ScTiNi (space group Pnma) by r2SCAN+rVV10 -> density of states within about 0.4 eV of the Fermi level 0.723 states/eV per atom
La4GaSn3 (space group Pmm2), Pb incorporated on the Sn sublattice (site 2 of 3), substitution level 1/12 by r2SCAN meta-GGA -> density of states within about 0.4 eV of the Fermi level 0.777 states/eV per atom
HgSb2 (space group P-3m1), Bi incorporated on the Sb sublattice, 5.56% Bi-doped by rev-vdW-DF2 -> density of states within about 0.4 eV of the Fermi level 0.340 states/eV per atom
Cr15Co (space group Pm-3m) by optB88-vdW -> density of states within about 0.4 eV of the Fermi level 1.173 states/eV per atom, spin polarisation near the Fermi level 0.02 %, largest spin moment on one atom 1.355 μB
Pt2CuAl (space group P4/mmm), Ge incorporated on the Cu sublattice, substitution level 1/8 by HSE06 hybrid DFT -> density of states within about 0.4 eV of the Fermi level 0.177 states/eV per atom
TiCr2 (space group Fd-3m), Mn incorporated on the Cr sublattice, substitution level 1/16 by AM05 -> density of states within about 0.4 eV of the Fermi level 0.667 states/eV per atom
MgRh2Al (space group P4/mmm), neutral Mg-on-Al antisite, 32-atom cell by DFT (PBEsol) -> density of states within about 0.4 eV of the Fermi level 0.366 states/eV per atom
Sr2Pt3Zn4In (space group C222), Al incorporated on the Zn sublattice (site 1 of 3), substitution level 1/12 by HSE06 hybrid DFT -> density of states within about 0.4 eV of the Fermi level 0.342 states/eV per atom
Ca5Mg (space group P-6m2), neutral Mg antisite on the Ca site (site 2 of 3), 24-atom supercell by r2SCAN+D3(BJ) -> density of states within about 0.4 eV of the Fermi level 1.042 states/eV per atom
FeNi6 (space group Immm) by DFT (PBEsol) -> density of states within about 0.4 eV of the Fermi level 1.271 states/eV per atom, spin polarisation near the Fermi level -55.79 %, largest spin moment on one atom 2.614 μB
MgCuAgZn6 (space group Cm) by r2SCAN meta-GGA -> density of states within about 0.4 eV of the Fermi level 0.256 states/eV per atom
MgAu4Zn2Al (space group R-3m), Si incorporated on the Al sublattice, substitution level 1/4 by r2SCAN meta-GGA -> density of states within about 0.4 eV of the Fermi level 0.251 states/eV per atom
HfTi9Ge6 (space group P312) by HSE06 hybrid DFT -> density of states within about 0.4 eV of the Fermi level 0.440 states/eV per atom
MnFe3PtNi3 (space group Cm) by r2SCAN meta-GGA (remark: not the ground state) -> density of states within about 0.4 eV of the Fermi level 0.827 states/eV per atom, spin polarisation near the Fermi level -65.08 %, largest spin moment on one atom 3.708 μB
Hf3Ti2In3 (space group P63/mcm), Mg incorporated on the In sublattice, 16.7% Mg-doped by HSE12 -> density of states within about 0.4 eV of the Fermi level 0.734 states/eV per atom
Fe2RhPd (space group P4/mmm) by DFT (PBEsol) -> density of states within about 0.4 eV of the Fermi level 0.872 states/eV per atom, largest spin moment on one atom 2.880 μB
Co6Ga5Al (space group Cmmm), neutral Ga vacancy (site 2 of 3), 36-atom supercell by DFT (PBEsol) -> density of states within about 0.4 eV of the Fermi level 0.506 states/eV per atom
Ag5Al (space group P4/mmm) by SG4 -> density of states within about 0.4 eV of the Fermi level 0.277 states/eV per atom
Y6GaTe5 (space group C2/m) by r2SCAN-L -> density of states within about 0.4 eV of the Fermi level 0.444 states/eV per atom
Ba4PdCuZn2 (space group P-6m2), In substituting for Pd, 1 in 4 by DFT (PBEsol) -> density of states within about 0.4 eV of the Fermi level 0.823 states/eV per atom
Rh2AgZn3 (space group P4/mmm), neutral Rh vacancy, 24-atom supercell by DFT (PBEsol) -> density of states within about 0.4 eV of the Fermi level 0.315 states/eV per atom
FeGa5 (space group I4/mcm) by r2SCAN meta-GGA -> density of states within about 0.4 eV of the Fermi level 0.390 states/eV per atom, spin polarisation near the Fermi level -36.28 %, largest spin moment on one atom 1.795 μB
TiAu2Al (space group Fm-3m), Pt incorporated on the Au sublattice, substitution level 1/16 by WC -> density of states within about 0.4 eV of the Fermi level 0.626 states/eV per atom
RhAgTe4 (space group P2/m), neutral Te vacancy (4-fold site), 24-atom supercell by DFT (PBEsol) -> density of states within about 0.4 eV of the Fermi level 0.446 states/eV per atom